Computed values

LAK + Landauer transport run on Zn-doped Σ13 (510)[001] symmetric tilt GB in fcc Cu, taking the place of copper atoms, 1.02 solute atoms per square nanometre (remark: the same calculation in r2SCAN missed its lab check on pure metals' clean boundaries; may not be converged) finished: specific resistance added to the clean boundary's = -0.005 fΩ m², specific resistance = 0.111 fΩ m², mean electron reflection probability = 11.1 %, Landauer conductance per area = 1.001 ×10¹⁵ S/m²
LAK + Landauer transport run on Cl in fcc Rh (at the Σ3 (111)[1-10] coherent twin STGB), taking the place of rhodium atoms, 3.2 solute atoms per square nanometre (remark: the same calculation in r2SCAN missed its lab check on pure metals' clean boundaries; may not be converged) finished: specific resistance added to the clean boundary's = 0.195 fΩ m², specific resistance = 0.262 fΩ m², mean electron reflection probability = 36.9 %, Landauer conductance per area = 1.409 ×10¹⁵ S/m²